Computed values

Formula, Space group, Case, Theory, Remark, Result
CaNiZnP2, I-4m2, -, r2SCAN, -, density of states within about 0.2 eV of the Fermi level 0.491 states/eV per atom
VSn₂SSe₅, Cm, "2D slab, number of layers: 2", PBE+D3(BJ), doubtful, work function 5.7 eV